Task: estimate the DFT (LDA) result for ordered AlAs0.5Sb0.5 (11-20) (space group R3m) (14.6 Å thick layer).
Answer: E_vac − E_VBM 5.11 eV

Task: estimate the DFT-PBE result for alpha-quartz-type CO2 (0001) (7.7 Å thick layer).
Answer: E_vac − E_VBM 9.21 eV

Task: estimate the DFT-PBEsol result for BeCd2SSe2 (010) (space group Imm2) (12.3 Å thick layer).
Answer: E_vac − E_VBM 5.47 eV

Q: What does HSE06@PBE give for a two-dimensional structure of SnPt2S6 (space group C2/m) (2 layers thick)?
A: The E_vac − E_VBM is 6.67 eV.

Task: estimate the DFT-r2SCAN result for LiC (100) (space group Immm) (7.3 Å thick layer).
Answer: E_vac − E_VBM 6.23 eV

Task: estimate the DFT-PBEsol result for the (010) surface of MgCd3O4 (space group Amm2) (13.0 Å film).
Answer: E_vac − E_VBM 5.57 eV

Task: estimate the HSEsol result for ordered CdSe0.5Te0.5 (11-20) (space group P3m1) (4.4 Å thick layer).
Answer: E_vac − E_VBM 6.25 eV

Q: What does PBE+D3(BJ) give for a sheet of Zr2TiS3Se3 (space group R3) (2 layers)?
A: The E_vac − E_VBM is 5.55 eV.

Q: What does DFT-PBEsol give for ordered PbTe0.5S0.5 (11-20) (space group R-3m) (4.4 Å thick layer)?
A: The E_vac − E_VBM is 4.84 eV.

Q: What does DFT (LDA) give for Cd3F2Br4 (100) (space group I4/mmm) (4.0 Å thick layer)?
A: The E_vac − E_VBM is 6.29 eV.

Q: What does SCAN give for the (001) surface of diamond cubic Si (space group Fd-3m) (9.6 Å film, hydrogen-capped)?
A: The E_vac − E_VBM is 5.34 eV.

Task: estimate the DFT-PBE result for ordered AlP0.75As0.25 (010) (space group Cm) (7.9 Å thick layer).
Answer: E_vac − E_VBM 5.66 eV

In experiments on GaSe (phase not stated), the ionisation energy is 5.4 eV.
Task: estimate the DFT (LDA) result for a two-dimensional structure of GaSe (space group C2/m) (1-layer-thick film).
Answer: E_vac − E_VBM 5.49 eV

Q: What does HSEsol give for a neutral Bi antisite on the Te site in a sheet of Bi2Te2Se (35-atom supercell) (remark: doubtful)?
A: The E_vac − E_VBM is 5.89 eV.

In the lab, Bi2O2Se (I4/mmm) shows an ionisation energy of 5.1 eV (n-type, valence band level).
Task: estimate the r²SCAN+rVV10 result for the (101) surface of Bi2O2Se (space group I4/mmm) (7.4 Å film).
Answer: E_vac − E_VBM 4.99 eV

Q: What does DFT-PBEsol give for ordered InSe0.5S0.5 (100) (space group Pmn2_1) (4.0 Å thick layer)?
A: The E_vac − E_VBM is 5.47 eV.

Q: What does DFT-PBE give for Si3CGe2 (11-20) (space group P3m1) (3.6 Å thick layer)?
A: The E_vac − E_VBM is 4.87 eV.

Q: What does PBE+D4 give for ordered InAs0.6Sb0.4 (100) (space group I-4m2) (6.7 Å thick layer)?
A: The E_vac − E_VBM is 4.57 eV.

Task: estimate the DFT-PBE result for Na2TaNbO6 (11-20) (space group R-3) (8.2 Å thick layer).
Answer: E_vac − E_VBM 6.53 eV

Task: estimate the PW91 result for ordered Sn0.5Ge0.5O2 (010) (space group Cmmm) (6.6 Å thick layer).
Answer: E_vac − E_VBM 7.61 eV

Task: estimate the PBE+D3(BJ) result for a two-dimensional structure of ordered W0.25Mo0.75S2 (space group Cm) (1-layer-thick film).
Answer: E_vac − E_VBM 5.87 eV

Q: What does DFT-r2SCAN give for the (110) surface of chalcopyrite CuAlS2 (space group I-42d) (5.6 Å film)?
A: The E_vac − E_VBM is 5.84 eV.

Q: What does DFT-PBEsol give for a two-dimensional structure of WMo2S6?
A: The E_vac − E_VBM is 5.93 eV.

Task: estimate the DFT-HSE06 result for a two-dimensional structure of HfNCl.
Answer: E_vac − E_VBM 7.44 eV

Q: What does DFT-PBE give for orthorhombic perovskite ScAlO3 (001) (7.4 Å thick layer)?
A: The E_vac − E_VBM is 6.61 eV.

Task: estimate the PBE+rVV10L result for the (001) facet of reidite (ZrSiO4) (space group I4_1/a) (10.6 Å thick layer).
Answer: E_vac − E_VBM 7.40 eV

Q: What does DFT-PBEsol give for RbAlO2 (100) (space group Pna2_1) (8.5 Å thick layer)?
A: The E_vac − E_VBM is 2.76 eV.

Task: estimate the HSE06@PBE result for the (0001) surface of alpha-Al2O3 (space group R-3c) (6.5 Å film).
Answer: E_vac − E_VBM 8.40 eV

Q: What does DFT-PBEsol give for In3P2As (100) (space group I-4m2) (6.3 Å thick layer)?
A: The E_vac − E_VBM is 5.07 eV.

Q: What does DFT-PBE give for ZnSiN2 (11-20) (space group R3m) (7.7 Å thick layer)?
A: The E_vac − E_VBM is 5.49 eV.

Task: estimate the rSCAN result for rocksalt LiH (001) (4.0 Å thick layer).
Answer: E_vac − E_VBM 4.33 eV

In the lab, ZnSe (F-43m) shows an ionisation energy of 6.82 eV (vacuum-cleaved surface).
Task: estimate the WC result for the (11-20) surface of wurtzite ZnSe (space group P63mc) (6.0 Å film).
Answer: E_vac − E_VBM 5.94 eV